First-principles data

PBEsol predicts that the band of the antisymmetric Ge-H stretch of GeH2 bonded to Ge (mixed with the antisymmetric Ge-H stretch of GeH2 bonded to two Ge; one mode per cell) at the reacting site after the step Ge2H6(g) → Ge2H5* + H* (at the two atoms of one dimer (bare Ge and bare Ge)) on clean (2 × 1) Si(001) surface (2.4 nm² cell) (remark: not checked against measurements; the product may have lower forms; rough, from few k-points) has a per-cell infrared absorption intensity summed over x and y in the surface plane of 43 km/mol.